Crystal; Symmetry; System; Functional; Remark; Result
α-quartz SiO2; P3221; Al on Si's site next to F on O's site, charge -1, spin 1/2, about C1 symmetry, nucleus: O with 2 Si at 1.60 to 1.63 Å, 1.63 Å from the atom with the most spin; r2SCAN on HSE06 geometries; "this charge is never the stable one; in a test radical the isotropic part was over 25% off the all-electron value"; "¹⁷O Fermi contact term -43.3 MHz; electron–nuclear dipolar coupling constant T for ¹⁷O (A∥ = A_iso + 2T) -4.99 MHz"
baddeleyite-type hafnium(IV) oxide; -; oxygen-oxygen pair (O_i–O_i), charge +1, spin 1/2, about C1 symmetry, nucleus: O with 1 O at 1.46 Å and 3 Hf at 2.11 to 2.37 Å, part of the defect, 3.79 Å from the atom with the most spin; r2SCAN on HSE06 geometries; in a test radical the isotropic part was over 25% off the all-electron value; "¹⁷O Fermi contact term 0.69 MHz; electron–nuclear dipolar coupling constant T for ¹⁷O (A∥ = A_iso + 2T) -0.16 MHz"
θ-aluminum(III) oxide; C2/m, #12; aluminum–oxygen divacancy (V_Al–V_O), charge 0, spin 1/2, on the Al site with 4 O at a mean 1.77 Å and the O site with 3 Al at a mean 1.83 Å, about Cs symmetry, nucleus: O with 2 Al at 1.89 Å, with the most spin; DD-PBE0 on HSE06 geometries; -; "¹⁷O Fermi contact term -55.1 MHz; electron–nuclear dipolar coupling constant T for ¹⁷O (A∥ = A_iso + 2T) -135 MHz; ¹⁷O quadrupolar coupling constant C_Q -15.7 MHz; Voronoi atomic spin population ρ 0.919 electrons"